Computed values

formula  symmetry  system  theory  remark  migration energy at +2% biaxial strain in the (001) plane [eV]
α-Al2O3  R-3c  S migration by the interstitial mechanism, path: the lowest for long-range travel, charge +2  DFT-r2SCAN  a rival form or path lies close; it may have changed its form; not checked against measurements  2.120